Computed values

formula; symmetry; case; method; bulk elastic modulus [GPa]; experimental value
ZrSi2O6; C2/c; -; MACE-MPA-0 (machine-learned potential); 89; -
orthorhombic NbWO4; Cmmm, No. 65; -; PET-OMAD-S (machine-learned potential); 263; -
trigonal RuCoNiSi6; P3m1, No. 156; -; PET-OMat-S (machine-learned potential); 151; -
monoclinic InGa3Al3N7; Cm, No. 8; -; PET-OMAD-S (machine-learned potential); 178; -
V2Se8I; I422; -; PET-MAD-S 1.6 (machine-learned potential); 21; -
Pd3CuSn4; P-3m1; -; PET-OMat-S (machine-learned potential); 89; -
rhombohedral ZrMoSi2; R-3m, No. 166; -; PET-MAD-S 1.6 (machine-learned potential); 136; -
tetragonal HfZrN2; P4/mmm, No. 123; fixed HfTiN2 cell; PET-OMat-S (machine-learned potential); 384; -
cubic Ba2PbSnO6; Fm-3m, No. 225; -; MACE-MPA-0 (machine-learned potential); 120; -
cubic Zr3Mg; Pm-3n, No. 223; -; DFT (PBEsol); 85; -
trigonal AuCuI2; P3m1, No. 156; -; PET-OMat-S (machine-learned potential); 35; -
rhombohedral Ru4Ge3Si; R3, No. 146; -; PET-OMat-S+D3(BJ) (machine-learned potential); 191; -
wurtzite AlSb; -; -; DFT (PBEsol); 54; AlSb (zincblende, F-43m): bulk modulus = 58 GPa
hexagonal Cs2Cd3N2Se; P6/mmm, No. 191; -; DFT (PBE); 21; -
HgZn2S3; P63mc; -; Stillinger-Weber (force field); 86; -
Ru2RhAgAl4; R-3m; -; SevenNet-0 (machine-learned potential); 175; -
cubic CuAl2Se4; Fd-3m, No. 227; -; SevenNet-l3i5 (machine-learned potential); 70; -
hexagonal SrCuN; P6_3/mmc, No. 194; -; MACE-MPA-0 (machine-learned potential); 79; -
orthorhombic In2GaAl4Sb7; Imm2, No. 44; -; PET-OMAD-S (machine-learned potential); 47; -
LiAsSe2; P4/mmm; -; PET-MAD-S 1.6 (machine-learned potential); 62; -
rhombohedral Hf3Sn3N8; R-3m, No. 166; -; MACE-MPA-0 (machine-learned potential); 161; -
tetragonal BaSrGe2O6; P4/mmm, No. 123; -; SevenNet-0 (machine-learned potential); 151; -
monoclinic Al6PAs5; Pm, No. 6; -; GFN1-xTB (tight binding); 68; -
PdIr3Ge4; Pm; -; PET-OMat-S (machine-learned potential); 160; -